First-principles data

## RuCu3Al3 [R3m]
vdW-DF results
calculated band gap: 0.0 eV